Calculated properties

formula & symmetry & case & measured & functional & net moment [μB/atom] \\
\hline
PbO-type ferrous telluride & - & 2D sheet, number of layers: 1 & - & LDA & 0.92 \\
FeCo2O4 spinel & - & - & saturation moment per atom = 0.143 μB (spinel) & PBEsol & 0.57 \\
Fe2NiNO & I4mm & (110) surface, 4.0 Å thick film & - & PBE & 1.15 \\
Ti4FeCo3 & Im-3m & - & - & PBEsol & 0.27 \\
lithium manganese(II) phosphate (LiMnPO4) & I-4 & (100) surface, 9.7 Å thick film & - & LDA & 0.71 \\
Fe5CoNi2 & Cmm2 & (010) surface, 9.6 Å film & - & PBEsol & 1.97 \\
LaMnAs & P4/nmm & - & - & PBE & 0.36 \\
bcc Fe & Im-3m & (001) surface, 12.5 Å film & - & PBE & 2.41 \\